Computed values

At the DFT (PBEsol) level, hexagonal La-Co-Ga compound LaCo2Ga9 (10-11) in P6/mmm, hexagonal (no spin) shows a surface energy per unit area of 1.0 J m-2.

According to r2SCAN meta-GGA, a (001)-oriented surface of tetragonal zirconium vanadium silicide (ZrVSi) in P4/nmm, tetragonal has a surface energy per unit area of 2.1 J m-2.